We ran SevenNet-0 (machine-learned potential) on Sc2Rh4Cu2B [I4/mmm, tetragonal] and found that its C44 is 25.81 GPa, its ν_VRH is 0.406, its longitudinal sound speed in the polycrystalline material is 4.857 km/s, its isotropic aggregate VS is 1.930 km/s and its Debye temperature from elastic constants is 269.2 K. We ran WC on Na3HF2 [Immm] and found that its electron effective mass is 0.71 m₀. We ran PBEsol on NbVIr2 [P4/mmm, tetragonal] and found that its B0 is 292 GPa. When Pb5CdS6 [P-3m1, trigonal] is calculated with PBEsol, the reciprocal of the direction-averaged inverse hole effective mass is 0.191 m₀, the Voigt–Reuss–Hill shear modulus is 27.55 GPa, the Young's modulus (Voigt–Reuss–Hill average) is 72.22 GPa, the C11 is 95.21 GPa and the C12 is 46.03 GPa. When Rb2LaAgI6 [P-3m1, trigonal] is calculated with r2SCAN, the electron effective mass is 1.04 m₀. When In4P3Te [Pm-3m, cubic] is calculated with WC, the average DOS within approximately ±0.4 eV of the Fermi level is 0.397 states/eV per atom. When NiCu3 [Cmmm] is calculated with PET-OMat-S (machine-learned potential), the formation energy per atom is 0.01 eV per atom. When KAgZn3O4 [Cm, monoclinic] (under biaxial strain of +0.8% in the (010) plane) is calculated with MACE-MPA-0 (machine-learned potential), the energy relative to the unstrained structure is 0.756 meV atom⁻¹ and the mean biaxial stress (tension positive) is 1.051 GPa. We ran HSE06 on TaNiIr2 [I-4m2, tetragonal] (remark: without LO-TO splitting) and found that its highest Γ-point phonon frequency is 195 cm^-1. We ran SG4 on Si7C [Amm2] (on the lattice of Ge7C) and found that its average DOS within approximately ±0.2 eV of the Fermi level is 0.093 states/eV per atom. When Cu2ZnCdV2O8 [C2/m, monoclinic] is calculated with PBEsol, the longitudinal sound speed in the polycrystalline material is 5.753 km/s, the isotropic aggregate VS is 2.623 km/s and the Debye temperature from elastic constants is 389.7 K. We ran r2SCAN+D3(BJ) on SiS2 [Pna2_1, orthorhombic] and found that its lowest q = 0 optical phonon frequency ν_opt (minus sign if imaginary) is 99.30 cm^-1, its average κL at room temperature is 8.058 W m-1 K-1 and its directionally averaged lattice thermal conductivity at room temperature without isotope scattering is 8.156 W m-1 K-1. When Ru2Ir [P63/mmc] is calculated with PBEsol, the average DOS within approximately ±0.2 eV of the Fermi level is 0.797 states/eV per atom, the unscreened plasma energy averaged over polarisation directions is 8.197 eV, the ħω_p,ab is 8.258 eV, the Drude plasma energy ħω_p along the c axis is 8.074 eV, the direction-averaged ρλ is 5.012 10⁻¹⁶ Ω m² and the ρλ figure of merit for basal-plane transport is 5.077 10⁻¹⁶ Ω m². We ran SevenNet-l3i5 (machine-learned potential) on Rb5AuO2Te [P4/mmm] and found that its atomic volume is 34.8 Å^3/atom. We ran SevenNet-0 (machine-learned potential) on In3NAs2 [P3m1, trigonal] (-1.5% [0001] uniaxial strain) and found that its atomic volume is 24.4 Å^3/atom. We ran TASK on B3N2As [P3m1, trigonal] (under 2 GPa) and found that its average DOS within approximately ±0.2 eV of the Fermi level is 0.066 states/eV per atom. When HfRh4Zn2Si [P4/mmm, tetragonal] is calculated with r2SCAN, the density ρ is 11.17 g/cm^3, the average distance from each atom to its closest neighbor is 2.589 angstrom, the unit cell dimension a is 4.190 angstrom, the unit-cell edge length c is 6.340 angstrom and the ⟨dNN⟩ (Si site, 8-fold coordination) is 2.548 angstrom. We ran PBEsol on Pb2Cd2S3Te [Cm, monoclinic] (+0.8% [010] uniaxial strain) and found that its energy relative to the unstrained structure is 0.272 meV atom⁻¹ and its longitudinal stress in uniaxial tension (+) or compression (−) is 0.441 GPa. We ran PBEsol on CoTe [P63/mmc] and found that its C13 is 89.25 GPa, its C33 is 223.9 GPa, its C44 is 53.51 GPa, its ν_VRH is 0.310, its longitudinal sound speed in the polycrystalline material is 4.800 km/s and its isotropic aggregate VS is 2.517 km/s. We ran HSE03 on WTi4 [C2/m, monoclinic] (at the lattice parameters of WMo4) and found that its calculated band-gap energy is 0.00 eV. We ran BEEF-vdW on Te2O3F2 [P-1] (+2% biaxial strain in the (001) plane) and found that its atomic volume is 16.9 Å^3/atom. When CdPb4S2Se3 [Imm2] is calculated with AM05, the electron effective mass is 0.74 m₀. We ran r2SCAN+D3(BJ)-ATM on YSc3O8 [Cm, monoclinic] (biaxially strained by +1.6% in the (010) plane, cell otherwise fixed) and found that its ε∞ (isotropic average) is 4.326 and its static refractive index n(0) averaged over directions is 2.080. We ran PBEsol on Al4NP3 [Amm2] and found that its atomic volume is 17.5 Å^3/atom. We ran PET-OMAD-S (machine-learned potential) on FeSi-type PdGa (remark: without LO-TO splitting) and found that its highest Γ-point phonon frequency is 229 cm^-1. When Zr2Cu3Si [R-3m, rhombohedral] is calculated with LDA (remark: doubtful: a missing or small moment may come from starting with too little spin, or none), the average DOS within approximately ±0.2 eV of the Fermi level is 1.322 states/eV per atom and the largest single-site spin moment (m_max) is 0.000 μ_B. When W4S5Se3 [Pm] is calculated with rVV10, the lowest q = 0 optical phonon frequency ν_opt (minus sign if imaginary) is 22.79 cm^-1. When Cs2MgH4 [I4/mmm] (+2.4% biaxial strain in the (100) plane) is calculated with PBEsol+D3, the energy relative to the unstrained structure is 2.689 meV atom⁻¹ and the mean biaxial stress (tension positive) is 0.929 GPa. When CrB4 [Immm, orthorhombic] (-1.6% [100] uniaxial strain) is calculated with LDA, the calculated band-gap energy is 0.00 eV. We ran r2SCAN on Ga3P2As [C222] and found that its formation energy per atom is -0.50 eV per atom. When Mg5VO6 [C2/m, monoclinic] is calculated with BLYP, the atomic volume is 9.9 Å^3/atom. When SrIrGe3 [Fmm2, orthorhombic] is calculated with PBEsol, the atomic volume is 19.9 Å^3/atom.